First-principles data

[r²SCAN-D4//ωB97X-D3(BJ)] gas-phase dissociative ionization e⁻ + AsH2(OMe) → AsH(OMe) + H⁺ + 2 e⁻ (remark: not checked against measurements): 0 K thermochemical limit for the reaction = 16.48 eV
[ωB97M-V//ωB97X-D3(BJ)] the gas-phase dissociative ionization e⁻ + WEtF5 → WEtF4⁺ + F + 2 e⁻ (remark: not checked against measurements): 0 K thermochemical limit for the reaction = 12.47 eV
[CCSD(T)//ωB97X-D3(BJ)] dissociative ionization of gas-phase SiOBr by electron impact to give SiO⁺ + Br + 2e⁻ (remark: not checked against measurements): 0 K thermochemical limit for the reaction = 12.66 eV
[r²SCAN-D4//ωB97X-D3(BJ)] gas-phase reaction e + GeH2FCl → GeHFCl + H⁺ + 2e (remark: not checked against measurements): 0 K thermochemical limit for the reaction = 16.93 eV
[ωB97M-V//ωB97X-D3(BJ)] gas-phase dissociative electron attachment e⁻ + AsMe2 → AsMe⁻ + CH3 (remark: not checked against measurements): 0 K thermochemical limit for the reaction = 1.84 eV
[PBE0-D3(BJ)//ωB97X-D3(BJ)] gas-phase dissociative ionization e⁻ + ZnH(OEt) → ZnH + OEt⁺ (rearranged) + 2 e⁻ (remark: not checked against measurements): 0 K thermochemical limit for the reaction = 9.88 eV
[CCSD(T)//ωB97X-D3(BJ)] electron-induced dipolar dissociation of gaseous SnOBr into O⁻ and SnBr⁺ (remark: not checked against measurements): 0 K thermochemical limit for the reaction = 9.03 eV
[B2GP-PLYP-D3(BJ)//ωB97X-D3(BJ)] dissociation of an isolated VO(NH2)2 molecule into V(NH2)2 and O⁻ upon capture of a free electron (remark: not checked against measurements): 0 K thermochemical limit for the reaction = 5.62 eV
[B2GP-PLYP-D3(BJ)//ωB97X-D3(BJ)] gas-phase dissociative ionization e⁻ + InCl2(OEt) → InCl2 + OEt⁺ (rearranged) + 2 e⁻ (remark: not checked against measurements): 0 K thermochemical limit for the reaction = 9.21 eV
[ωB97M-V//ωB97X-D3(BJ)] dissociation of an isolated AsOBr molecule into AsO and Br⁻ upon capture of a free electron (remark: not checked against measurements): 0 K thermochemical limit for the reaction = -0.47 eV
[PBE0-D3(BJ)//ωB97X-D3(BJ)] gas-phase ion-pair formation e⁻ + Ti(NMe2)(OH)2 → Ti(NMe2)(OH)⁺ + OH⁻ + e⁻ (remark: not checked against measurements): 0 K thermochemical limit for the reaction = 9.71 eV
[ωB97M-V//ωB97X-D3(BJ)] gas-phase dissociative ionization e⁻ + GeMe3(NEt2) → GeMe2(NEt2) + CH3⁺ + 2 e⁻ (remark: not checked against measurements): 0 K thermochemical limit for the reaction = 13.02 eV
[ωB97M-V//ωB97X-D3(BJ)] gas-phase dissociative electron attachment e⁻ + RhCp(thf) → RhCp⁻ + THF, thf: tetrahydrofuran (remark: not checked against measurements): 0 K thermochemical limit for the reaction = 0.25 eV
[CCSD(T)//ωB97X-D3(BJ)] gas-phase reaction e + SiFI3 → SiFI2 + I⁺ + 2e (remark: not checked against measurements): 0 K thermochemical limit for the reaction = 13.20 eV
[r²SCAN-D4//ωB97X-D3(BJ)] gas-phase dissociative electron attachment e⁻ + SiMe2(SMe) → SiMe(SMe) + CH3⁻ (remark: not checked against measurements): 0 K thermochemical limit for the reaction = 2.33 eV
[PBE0-D3(BJ)//ωB97X-D3(BJ)] the gas-phase dissociative ionization e⁻ + PCl2(SH) → PCl(SH) + Cl⁺ + 2 e⁻ (remark: not checked against measurements): 0 K thermochemical limit for the reaction = 16.19 eV